DFT results

Crystal & Space group & Method & Result & observed \\
\hline
CsPtGe₂Sb & I4mm & r2SCAN+rVV10 & crystallographic density D_x 8.08 g cm⁻³; cohesive energy 3.85 eV per atom; DOS at E_F 0.381 per eV per atom & - \\
ε-TiH2 & I4/mmm & r2SCAN+rVV10 & crystallographic density D_x 3.91 g cm⁻³; energy above the convex hull of competing phases -70 meV atom⁻¹; cohesive energy 3.76 eV per atom; DOS at E_F 0.28 per eV per atom & density 3.91 g/cm³ (face-centred tetragonal); TiH2 (phase not stated): cohesive energy 3.59 eV per atom \\
LaOs2Si2 & I4/mmm & r²SCAN & crystallographic density D_x 10.64 g cm⁻³; energy above the convex hull of competing phases -120 meV atom⁻¹; cohesive energy 6.66 eV per atom; DOS at E_F 0.42 per eV per atom & - \\
fluorite-type PtIn₂ & - & r²SCAN & crystallographic density D_x 10.74 g cm⁻³; energy above the convex hull of competing phases -50 meV atom⁻¹; cohesive energy 4.10 eV per atom; DOS at E_F 0.37 per eV per atom & density 10.94 g/cm³ (damiaoite) \\